{"formula": "SnGe2Si3N8", "sg": "C2", "case": "-2% biaxial strain in the (001) plane", "xc": "GGA-PBEsol", "d_max from Sn to its first coordination shell [Å]": 1.982, "(001) out-of-plane strain [%]": 1.251}
{"formula": "ZrTiSn₂S₈", "sg": "C2/m, monoclinic", "case": "(001) in-plane biaxial strain of -2.4%", "xc": "r²SCAN", "d_max from Sn to its first coordination shell [Å]": 2.594, "(001) out-of-plane strain [%]": 1.052}
{"formula": "In₃Sn₂", "sg": "Fmmm, orthorhombic", "case": "(001) in-plane biaxial strain of +0.8%", "xc": "GGA-PBEsol", "d_max from Sn to its first coordination shell [Å]": 3.446, "(001) out-of-plane strain [%]": -1.136}
{"formula": "Sn₂SiS₄", "sg": "P2₁/c, monoclinic", "case": "+4.5% strain applied along the [010] axis", "xc": "rev-vdW-DF2", "d_max from Sn to its first coordination shell [Å]": 2.833, "average strain perpendicular to the loading direction [%]": -1.144}
{"formula": "CuSn₄", "sg": "Ccce, orthorhombic", "case": "-2% strain applied along the [010] axis", "xc": "GGA-PBEsol", "d_max from Sn to its first coordination shell [Å]": 3.313}
{"formula": "ordered Sn₀.₁₂₅Si₀.₈₇₅C", "sg": "Cm, monoclinic", "case": "external pressure of 3 GPa", "xc": "r²SCAN", "d_max from Sn to its first coordination shell [Å]": 2.124, "relative volume variation [%]": -1.367}
{"formula": "cotunnite-type tin(II) chloride", "sg": "Pnma, orthorhombic", "case": "(100) in-plane biaxial strain of +3%", "xc": "rev-vdW-DF2", "d_max from Sn to its first coordination shell [Å]": 3.371, "(100) out-of-plane strain [%]": -2.423}
{"formula": "Pb₂TiSnO₆", "sg": "Pmm2, orthorhombic", "case": "external pressure of 4 GPa", "xc": "GGA-PBEsol", "d_max from Sn to its first coordination shell [Å]": 2.090, "relative volume variation [%]": -3.005}
{"formula": "HfSnO4", "sg": "Cmmm", "case": "-1.2% uniaxial strain along [001]", "xc": "GGA-PBEsol", "d_max from Sn to its first coordination shell [Å]": 2.078, "average strain perpendicular to the loading direction [%]": 0.405}
{"formula": "NbSnS₂Se₂", "sg": "P2/m, monoclinic", "case": "(100) in-plane biaxial strain of -0.8%", "xc": "PBE+D3(BJ)", "d_max from Sn to its first coordination shell [Å]": 2.733, "(100) out-of-plane strain [%]": 0.616}
{"formula": "MnFe₅Sn₂Ge₂", "sg": "Cm, monoclinic", "case": "+3% strain applied along the [100] axis", "xc": "GGA-PBE", "d_max from Sn to its first coordination shell [Å]": 3.054, "average strain perpendicular to the loading direction [%]": -0.754}
{"formula": "ZrSnHf2Si2O12", "sg": "C2", "case": "-2% uniaxial strain along [010]", "xc": "LDA", "d_max from Sn to its first coordination shell [Å]": 1.917, "average strain perpendicular to the loading direction [%]": 0.909}
{"formula": "PdAuSn₈", "sg": "C222, orthorhombic", "case": "(001) in-plane biaxial strain of +1%", "xc": "GGA-PBE", "d_max from Sn to its first coordination shell [Å]": 3.115, "(001) out-of-plane strain [%]": -0.941}
{"formula": "ε-Cu₃Sn", "sg": "Pmmn, orthorhombic", "case": "-1% strain applied along the [001] axis", "xc": "GGA-PBEsol", "d_max from Sn to its first coordination shell [Å]": 2.739, "average strain perpendicular to the loading direction [%]": 0.343}
{"formula": "SnGeO₃", "sg": "C2/m, monoclinic", "case": "(001) in-plane biaxial strain of -0.75%", "xc": "r2SCAN+D3(BJ)", "d_max from Sn to its first coordination shell [Å]": 2.132}
{"formula": "ordered FeSn₀.₂₅Ge₁.₇₅", "sg": "Amm2, orthorhombic", "case": "(100) in-plane biaxial strain of +1%", "xc": "GGA-PBEsol", "d_max from Sn to its first coordination shell [Å]": 3.193, "(100) out-of-plane strain [%]": -0.502}